Computed values

HSE06 gives the (100) surface of TiTa2Nb2 (space group C2/m) (20.0 Å film) a calculated bandgap of 0.00 eV. r2SCAN predicts that Ir4CuPd3 (space group C222) has a S-wave velocity of the polycrystalline material of 2.631 km/s and a Debye temperature from elastic constants of 363.0 K. r2SCAN gives K5RbAu2Br4 (space group C2) (remark: doubtful) a harmonic average of the effective mass of holes over crystal directions of 2.714 m₀. HSE06 predicts that an ultrathin sheet of Sn4PtS3Se7 (space group Cm) (1-layer slab) (remark: doubtful) has a conduction band minimum below the vacuum level of 4.85 eV. EV93 predicts that Cu3AsSe4 (space group P-43m) has a DOS within ~0.4 eV of E_F of 0.438 states/eV per atom. r2SCAN gives a neutral Al vacancy defect (8-fold site) in Ru3CoAl4 (space group P4/mmm) (supercell size: 32 atoms, reference: pure elements) an E_form of 4.71 eV. rVV10 predicts that Bi3Sb3S4Te5 (space group P1) has a heat of formation of -0.25 eV/atom. PET-OMAD-S (machine-learned potential) gives CaAuBi2 (space group I4/mmm) a lowest Γ-point phonon frequency excluding acoustic modes (imaginary reported as negative) of 27.05 cm⁻¹. HSE06 gives Fe3Ga2Ge4 (space group Cmcm) a DOS within ~0.4 eV of E_F of 0.255 states/eV per atom, a spin polarization near the Fermi level of 22.74 % and a maximum site-projected spin moment of 2.502 Bohr magnetons. rVV10 predicts that a Se-on-Br substitution in TiOBr (titanium oxybromide) (space group Pmmn) (1/8 substitution) has an energy of substitution of 0.89 eV. PBEsol predicts that the (101) face of YCu4Zn2 (space group I4/mmm) (7.8 Å thick) has a surface formation energy of 1.66 J/m². r2SCAN predicts that a Zn-on-Sn substitution (site 1 of 2) in Au4Ag5InSn2 (space group P3m1) (1/8 substitution) has a cell length a of 3.059 Å, a c lattice constant of 28.20 Å, a mean distance between the dopant and its 12 nearest neighbours of 2.969 Å and a relative change in mean atomic volume of -1.372 %. r2SCAN+rVV10 gives Ti2ZrMoSeS7 (space group Cm) a DOS within ~0.4 eV of E_F of 0.296 states/eV per atom, a spin polarization near the Fermi level of 70.51 %, a maximum site-projected spin moment of 1.345 Bohr magnetons and a ΔE_mix vs. C2/m Ti2ZrMoSe8 and C2/m Ti2ZrMoS8 of -1.068 meV per atom. BLYP gives Ta2NbW2Mo (space group I4mm) a DOS within ~0.4 eV of E_F of 0.728 states/eV per atom. WC predicts that Hf6ZrNbN8 (space group P3m1) (remark: doubtful: it includes the strain energy of another functional's geometry) has a heat of formation of -1.82 eV/atom. r2SCAN predicts that the (10-10) face of D019 Ni3In (9.1 Å thick) has a net spin moment of 0.26 μB per atom. HSE06 predicts that In4P3Sb (space group P1) has a calculated largest energy gap near the Fermi level of 0.492 eV and a calculated energy gap between occupied and unoccupied states of 0.492 eV. PBEsol gives CaAuZn2 (space group Cmcm) a volume of 18.9 Å3/atom. HLE17 predicts that a neutral Au vacancy defect in a sheet of AuInTe2 (32-atom simulation cell) has a net magnetic moment of the simulation cell (spin only) of 1 Bohr magnetons and a maximum site-projected spin moment of 0.272 Bohr magnetons. WC gives hcp Al (space group P63/mmc) a DOS within ~0.4 eV of E_F of 0.417 states/eV per atom. HSE06 predicts that the (11-20) surface of ZrNb3N4 (space group P-6m2) (6.0 Å film) has a DOS within ~0.2 eV of E_F of 0.448 states/eV per atom. r2SCAN predicts that the (010) face of RhCo4Pt3 (space group C2/m) (5.3 Å thick) has a net spin moment of 1.32 μB per atom. PBEsol+DMFT gives a Nb-on-Zr substitution (site 2 of 2) in Hf2Zr3CrN6 (space group P-3m1) (1/9 substitution) a max. long-lived d moment (PM state) of 1.996 Bohr magnetons and a largest instantaneous d-shell magnetic moment of 2.480 Bohr magnetons. PBEsol gives ZnTiN2 (zinc titanium nitride) (space group Pna2_1) a calculated E_g^dir of 2.728 eV.